First-principles data

a-InGaZnO₄ (cooling rate 3 K/ps), O atom (bonded to 2 Ga and 1 Zn at 1.83 to 1.99 Å), defect-free, quenched sample 3 | HSE06 on r²SCAN geometries (remark: such values missed their lab check; a learned potential made the glass) | C_Q (e²qQ/h) of ¹⁷O 4.14 MHz